First-principles data

lanthanum pentaphosphide (No. 11)
functional: PBEsol
remark: doubtful: this method may have relaxed the cell to another structure than the given one
calculated electronic gap between occupied and empty levels: 0.000 eV

MnHgC4N4Se4 (I-4), Si substituting for C, 1 in 8
functional: HSE06
calculated electronic gap between occupied and empty levels: 1.782 eV
total spin moment per cell: 10 μ_B
highest spin moment of any atom: 4.449 μ_B

AgHg2BSe4 (No. 82)
functional: r²SCAN+D3(BJ)
calculated electronic gap between occupied and empty levels: 0.094 eV

InGa2PSb2 (No. 156)
functional: BEEF-vdW
calculated electronic gap between occupied and empty levels: 0.000 eV